First-principles data

Al$_2$PAs in P3m1, #156 / HSE06 hybrid DFT / calculated E$_g$^dir: 2.763 eV
Rb$_2$SeO$_2$F$_4$ in I4/mmm, #139 / HSE06 hybrid DFT / B$_0$: 17 GPa
ZnMgSSe in P-4m2, #115, +3% biaxial strain in the (001) plane, other dimensions held / r2SCAN+D4 / lowest Γ-point phonon frequency excluding acoustic modes (imaginary reported as negative): 60.52 cm⁻¹ / ε$_∞$ (isotropic average): 4.900 / isotropically averaged refractive index n(λ → ∞): 2.214 / extraordinary minus ordinary refractive index: -0.047
AlTi$_2$YC in P4/mmm, #123 / r2SCAN meta-GGA / density: 4.306 g/cm^3 / ⟨d$_{NN}$⟩: 2.358 Å / cell length a: 4.271 Å / unit cell dimension c: 4.728 Å / mean bond length at the Y site for 2-fold coordination: 2.364 Å / mean bond length at the Ti site for 2-fold coordination: 2.135 Å
SnSiO$_4$ in Cmmm, #65, +3% shear strain between [001] and [010] / r2SCAN meta-GGA / calculated E$_g$^dir: 2.976 eV
AsSb$_3$Se$_4$Te$_2$ in Pm, #6 / HSE06+D3(BJ) / calculated E$_g$^dir: 0.483 eV / directional harmonic mean hole mass ⟨1/m$_h$*⟩⁻¹: 0.176 m_e
Ga$_2$InPd$_2$Sc in P-3m1, #164 / PET-OMat-S (machine-learned potential) / E$_f$: -0.61 eV atom⁻¹
eta-Mn$_3$N$_2$ in I4/mmm, #139, +1.5% biaxial strain in the (001) plane / DFT (PBEsol) / average volume per atom: 9.4 A^3/atom